Simulation summary

intermetallic Sc4RuZn3 [#123] by DFT (r2SCAN) => interband part of Im ε(ω) at a photon energy of 3 eV 14, interband part of Im ε(ω) at a photon energy of 5 eV 9.5
intermetallic Pt2NiSn [#139] by DFT (r2SCAN) => interband part of Im ε(ω) at a photon energy of 0.5 eV 109, interband part of Im ε(ω) at a photon energy of 0.75 eV 46, interband part of Im ε(ω) at a photon energy of 1 eV 33, interband part of Im ε(ω) at a photon energy of 1.25 eV 32, interband part of Im ε(ω) at a photon energy of 1.5 eV 32, interband part of Im ε(ω) at a photon energy of 2 eV 19
intermetallic PtAuSn2 [#164] by DFT (r2SCAN) => interband part of Im ε(ω) at a photon energy of 3 eV 7.8, interband part of Im ε(ω) at a photon energy of 5 eV 6.0
La2FeCoSi2 [P-4m2] by DFT (r2SCAN) => interband part of Im ε(ω) at a photon energy of 0.5 eV 20, interband part of Im ε(ω) at a photon energy of 0.75 eV 29, interband part of Im ε(ω) at a photon energy of 1 eV 35, interband part of Im ε(ω) at a photon energy of 1.25 eV 29, interband part of Im ε(ω) at a photon energy of 1.5 eV 23, interband part of Im ε(ω) at a photon energy of 2 eV 14
SbAs3 [#166] by r2SCAN+rVV10 => interband part of Im ε(ω) at a photon energy of 3 eV 23, interband part of Im ε(ω) at a photon energy of 5 eV 8.2
intermetallic TaNb8 [#139] by DFT (r2SCAN) => interband part of Im ε(ω) at a photon energy of 3 eV 19, interband part of Im ε(ω) at a photon energy of 5 eV 23
scandium rhodium arsenide Sc6RhAs2 [#189] by DFT (r2SCAN) => interband part of Im ε(ω) at a photon energy of 3 eV 11, interband part of Im ε(ω) at a photon energy of 5 eV 7.8
intermetallic Mg3RuAg2In3 [#189] by DFT (r2SCAN) => interband part of Im ε(ω) at a photon energy of 3 eV 15, interband part of Im ε(ω) at a photon energy of 5 eV 3.7
calcium platinum aluminum silicide Ca2Pt4AlSi3 [#115] by DFT (r2SCAN) => interband part of Im ε(ω) at a photon energy of 0.5 eV 81, interband part of Im ε(ω) at a photon energy of 0.75 eV 66, interband part of Im ε(ω) at a photon energy of 1 eV 44, interband part of Im ε(ω) at a photon energy of 1.25 eV 26, interband part of Im ε(ω) at a photon energy of 1.5 eV 18, interband part of Im ε(ω) at a photon energy of 2 eV 11
zinc cobalt selenide ZnCo4Se8 [#216] by DFT (r2SCAN) => interband part of Im ε(ω) at a photon energy of 0.5 eV 26, interband part of Im ε(ω) at a photon energy of 0.75 eV 30, interband part of Im ε(ω) at a photon energy of 1 eV 10, interband part of Im ε(ω) at a photon energy of 1.25 eV 15, interband part of Im ε(ω) at a photon energy of 1.5 eV 16, interband part of Im ε(ω) at a photon energy of 2 eV 14
intermetallic La2Ag6Zn [#164] by DFT (r2SCAN) => interband part of Im ε(ω) at a photon energy of 0.5 eV 71, interband part of Im ε(ω) at a photon energy of 0.75 eV 48, interband part of Im ε(ω) at a photon energy of 1 eV 38, interband part of Im ε(ω) at a photon energy of 1.25 eV 30, interband part of Im ε(ω) at a photon energy of 1.5 eV 25, interband part of Im ε(ω) at a photon energy of 2 eV 11
AgAu2Sn6 [C2/m] by DFT (r2SCAN) => interband part of Im ε(ω) at a photon energy of 3 eV 12, interband part of Im ε(ω) at a photon energy of 5 eV 4.5